Simulation summary

With rev-vdW-DF2//r2SCAN+rVV10, we obtain for the etch step (*Si)GeI3 + HF(g) → *SiH + GeI3F(g) (HF breaking the last Ge-Si back bond) on Si(111), with one H on each top Si atom (1.15 nm² cell) (remark: not checked against measurements) an adsorption energy before reaction (negative if bound) of -0.24 eV, a reaction energy (from the separated reactants to the separated products) of 0.31 eV, a reaction energy (from the separated reactants to the adsorbed products, before desorption) of -0.02 eV and a desorption energy of the gaseous product of 0.33 eV.